DFT results

crystal & space group & system & method & result \\
\hline
Ta4Nb4CN3 & P3m1 & neutral C-on-N antisite (site 3 of 3), 48-atom cell, from the pure elements & SevenNet-l3i5 (machine-learned potential) & formation enthalpy 0.81 eV \\
WTe2 & - & Se substituting for Te in a sheet, 4.17% Se & HISS+SOC & conduction band minimum below the vacuum level 3.51 eV \\
CGaHf2 & R3m & - & r²SCAN & unit-cell parameter a 3.266 Å; c 21.11 Å \\
Mg2Zn3Ga4 & Fmmm & Cu substituting for Ga, 1 in 16 & GGA-PBEsol & N(E) within ~0.4 eV of EF 0.331 states/eV per atom \\